First-principles data

amorphous Al$_2$O$_3$/amorphous In$_3$GaZn$_2$O$_8$ heterostructure, In atom (bonded to 4 O at 2.08 to 2.16 Å and 1 N at 2.19 Å; bonded to the added N; 6.4 Å into the amorphous In3GaZn2O8 from the interface) at an O vacancy with added N (charge +1; 7.0 Å into the amorphous In3GaZn2O8 from the interface) in a stack | r2SCAN ΔSCF on HSE06 geometries (remark: atoms' shifts narrowly missed their lab check; one small model of the interface; includes a wider rearrangement of the stack) | E$_B$(In 3d, with defect) − E$_B$(In 3d, same atom without defect): 0.42 eV
rhombohedral InGaZnO$_4$ (R3m) with Ti substituting for 25% of the Zn (3.1×10²¹ dopants per cm³), Ga/Zn layer-ordered crystal, periodic neutral dopants on C$_s$ sites, pristine r2SCAN cell, no SOC | LAK on r2SCAN geometries (remark: not checked against measurements; another form is close in energy, and other methods may prefer it) | Fermi energy E$_F$ above the conduction-band minimum (CBM): 1.879 eV
gas-phase dissociation Mo(MeCp)(NO) → Mo(NO) + MeCp | CCSD(T)//ωB97X-D3(BJ) (remark: not checked against measurements; some of this molecule's thresholds have a large triples correction; a ground state's spin is unsure; spin-contaminated) | BDE(0 K): 3.81 eV
Sr$_4$Ti$_3$O$_{10}$:La,Na (RP structure, 1 La_Sr and 1 Na_Sr per 2 f.u.), lowest-energy configuration found, zero stress, space group P1 | DFT-LDA (remark: not checked against measurements; the Ruddlesden-Popper cell can't hold tilts that may lower it) | calculated energy gap: 2.0 eV
clean W(110) surface, C atom (bonded to H, 2 C and Ru, and to W of the surface) of intact adsorbed Ru(EtCp)2, adsorbed at a surface density of 0.88 × 10¹⁴ per cm² | RPBE ΔSCF on r2SCAN+rVV10 geometries (remark: its lab check passed, but had no case like this; partly dissociated, with a bond stretched by over 18%) | C 1s BE (vs. E$_F$, one-point calibration to experiment): 284.26 eV
the transition state of the gas-phase abstraction Al(CH3CH(CH3)O)(CH3)2 + CF3 → Al(CH3CH(CH2)O)(CH3)2 + CHF3, doublet path | ωB97X-D3(BJ) | C···H separation in the bond undergoing cleavage: 1.30 Å | Mayer bond index of the breaking C···H bond: 0.60 | incipient C–H bond distance: 1.41 Å | Mayer bond order between the bond-forming C and H atoms: 0.45
4H-silicon carbide, tantalum substitutional on silicon, 4H polytype, charge -1, spin 1, on the quasi-cubic site of Si, about C3v symmetry, nucleus: Si with 4 C at 1.86 to 1.91 Å, 3.31 Å from the atom with the most spin, mean of 3 alike | DD-PBE0 on HSE06 geometries (remark: the isotropic part lacks core polarization) | ²⁹Si isotropic hyperfine coupling constant: -23.3 MHz | silicon-29 dipolar hyperfine coupling constant (A∥ − A$_{iso}$)/2: -0.69 MHz
the aqueous reaction H2O2 + [Si(OH)3(OB(OH)3)]⁻ → Si(OH)3(OOH) + [B(OH)4]⁻, undissociated molecules at 1 mol/L in pure water, no explicit solvent | DLPNO-CCSD(T)/CBS//B3LYP-D4 plus ωB97M-V/SMD solvation (remark: checked against only a few measurements; continuum solvation is poor at so high a charge) | reaction Gibbs energy Δ$_r$G at 25 °C: 33.7 kJ mol⁻¹
S diffusion along the coincidence interface of Ir(111) with bcc Ta(110), 6:5 coincidence cell, rotation angle 19.5°, Ta strained by 0.8% and -1.3% | r2SCAN meta-GGA (remark: this method missed its lab check; an idealized interface; metastable, as the host can rebuild around the defect) | relative energy of the substitutional S–vacancy pair on Ir sites, referenced to the most stable S state there: 0.41 eV
α-cristobalite SiO2(101) with 4.9 Si-H per nm², O atom (in C2H5O2; bonded to H and C; donating an H bond to O) of reacted acetic acid (turned into C2H5O2 (with H from the slab, on Si)), coverage 0.61 per nm² | r2SCAN+rVV10 (remark: other products may be lower) | bonded O–H distance: 0.97 Å | bonded O–C distance: 1.40 Å | H···O distance of the donated hydrogen bond: 2.25 Å | z coordinate relative to the highest non-hydrogen atom of the slab without adsorbate: 1.8 Å
(001) facet of monoclinic HfO$_2$ hydroxylated to 7.6 bridging OH sites per nm², band of the Hf-O stretch of OH bonded to three Hf (the lower in wavenumber of 2 such; one mode per cell) at the reacting site before the step O-H* + O-HfCl3* → (O)2HfCl2* + HCl (earlier: HfCl4 binds at O-H and loses Cl as HCl; one surface proton had also moved), lateral cell size 1.1 nm² | DFT (PBEsol) | mean bond length ⟨r⟩ of the stretching bonds: 2.227 Å
pre-reactive complex in the gas-phase insertion reaction of W(CH$_3$)$_6$ with SiH$_2$ to give W(SiH$_2$CH$_3$)(CH$_3$)$_5$, spin multiplicity 1 | r2SCAN-D4//ωB97X-D3(BJ) (remark: not checked against measurements) | relative enthalpy at 298 K (vs. separated reactants): -49.9 kJ mol⁻¹